{"formula": "La/Al co-substituted Sr2TiO4 (Ruddlesden-Popper phase, 1 La replacing Sr and 1 Al replacing Ti in 4 f.u.)", "case": "lowest arrangement found, stress-free, space group Pmm2, the ideal Ruddlesden-Popper cell's axes a ≤ b, single domain at 0 K and fixed strain", "xc": "r²SCAN+rVV10 with PBEsol's Born charges and ε∞", "remark": "this method missed its lab check", "mean static permittivity": 36.1, "static permittivity along a": 44.4, "static permittivity along b": 44.4, "static permittivity along c": 19.6}
{"formula": "In-doped monoclinic HfO2 (P21/c) with In on 6.25% of cation sites and charge-compensating vacancies on 1.56% of O sites", "case": "epitaxially strained to the (111) plane of the polar phase at -2% biaxial strain, in its own lowest-energy orientation, single Hf30In2O63 SQS", "xc": "PBEsol", "remark": "not checked against measurements; the monoclinic phase is strongly distorted", "mean static permittivity (at fixed strain)": 20.9, "static permittivity normal to the film (at fixed strain, with its long axis at about 55° to the film's normal, its twofold axis at about 55° to the film's normal and the normal within its acute angle)": 20.6, "mean optical permittivity": 4.92, "lowest principal static permittivity (at fixed strain)": 15.3, "middle principal static permittivity (at fixed strain)": 20.7, "highest principal static permittivity (at fixed strain)": 26.8}
{"formula": "rutile-structured TiO2 with 2 aluminum substituted for titanium and 1 missing oxygen atom per 16 formula units", "case": "lowest-energy configuration found, (110) film coherently strained to IrO2, space group Cm, ideal rutile axes with a ≤ b, single domain at 0 K and constant strain", "xc": "r²SCAN+rVV10 with PBEsol's Born charges and ε∞", "remark": "this method missed its lab check; the rutile cell can't hold a distortion that may lower it; for one orientation of the dopants; the cell is polar, so this may be a frozen ferroelectric's response; undoped rutile TiO2 comes out much too soft", "mean static permittivity": 77.9, "static permittivity normal to the film": 49.9, "static permittivity along a": 64.9, "static permittivity along b": 64.9, "static permittivity along c": 104}
{"formula": "P21/c ZrO2 with 6.25% of the cations replaced by Ge", "case": "epitaxially strained to the (001) plane of the polar phase at -3% biaxial strain, in its own lowest-energy orientation, single Zr30Ge2O64 SQS", "xc": "LDA", "remark": "not checked against measurements", "mean static permittivity (at fixed strain)": 18.6, "static permittivity normal to the film (at fixed strain, with its long axis along the film's normal and its twofold axis in the film's plane)": 15.7, "mean optical permittivity": 5.30, "lowest principal static permittivity (at fixed strain)": 15.6, "middle principal static permittivity (at fixed strain)": 19.4, "highest principal static permittivity (at fixed strain)": 20.8}